{"formula": "Ti3SiN", "sg": "Cmcm", "case": "(130) surface", "xc": "the study of adsorption in HSE06 (starting from r2SCAN's structures)", "energy of hydrogen adsorption with the Heyd–Scuseria–Ernzerhof (HSE06) functional [eV]": -1.52}
{"formula": "wurtzite ZnO(11-20)", "sg": "P63mc", "case": "slab: large", "xc": "the study of adsorption in HSE06 (starting from r2SCAN's structures)", "remark": "at this coverage", "energy of hydrogen adsorption with the Heyd–Scuseria–Ernzerhof (HSE06) functional [eV]": 0.566}
{"formula": "monoclinic AgCuSiTe3(001)", "sg": "P21/m", "xc": "the study of adsorption in HSE06 (starting from r2SCAN+rVV10's structures)", "energy of hydrogen adsorption with the Heyd–Scuseria–Ernzerhof (HSE06) functional [eV]": -0.097, "energy of adsorption of CO from the Heyd–Scuseria–Ernzerhof (HSE06) functional [eV]": -0.01, "HSE06 adsorption energy of H relative to that of CO [eV]": -0.09}
{"formula": "tetragonal YCuAs2(102)", "sg": "P4/nmm", "xc": "the study of adsorption in HSE06 (starting from r2SCAN's structures)", "energy of hydrogen adsorption with the Heyd–Scuseria–Ernzerhof (HSE06) functional [eV]": -0.26}
{"formula": "C40 TaSi2", "sg": "P6422", "case": "(10-11) surface", "xc": "the study of adsorption in HSE06 (starting from r2SCAN's structures)", "energy of hydrogen adsorption with the Heyd–Scuseria–Ernzerhof (HSE06) functional [eV]": -0.195}
{"formula": "orthorhombic Cs2Ag2ZrTe4(010)", "sg": "C222", "xc": "the study of adsorption in HSE06 (starting from r2SCAN+rVV10's structures)", "energy of hydrogen adsorption with the Heyd–Scuseria–Ernzerhof (HSE06) functional [eV]": 1.47}
{"formula": "hexagonal Ti3V2Si3(0001)", "sg": "P63/mcm", "xc": "the study of adsorption in HSE06 (starting from r2SCAN's structures)", "energy of hydrogen adsorption with the Heyd–Scuseria–Ernzerhof (HSE06) functional [eV]": -1.40, "energy of adsorption of OH from the Heyd–Scuseria–Ernzerhof (HSE06) functional [eV]": -2.06, "HSE06 adsorption energy of H relative to that of OH [eV]": 0.66}
{"formula": "stannite-type Cu2HgGeTe4(102)", "case": "slab: large", "xc": "the study of adsorption in HSE06 (starting from r2SCAN's structures)", "remark": "at this coverage", "energy of hydrogen adsorption with the Heyd–Scuseria–Ernzerhof (HSE06) functional [eV]": -0.18}